Simulation summary

HSE06+D3(BJ) run on NbZrS3Te in P3m1 finished: calculated bandgap energy = 0.00 eV
PET-OMat-S (machine-learned potential) run on Ge1 Si2 in P-3m1, #164, under an applied pressure of 1.5 GPa finished: isotropic average of the lattice thermal conductivity tensor at 300 K = 66.28 W m-1 K-1, lattice contribution to the thermal conductivity normal to the c axis at 300 K = 72.74 W m-1 K-1, lattice contribution to the c-axis thermal conductivity at 300 K = 53.36 W m-1 K-1, average lattice thermal conductivity of the isotopically pure crystal at 300 K = 76.39 W m-1 K-1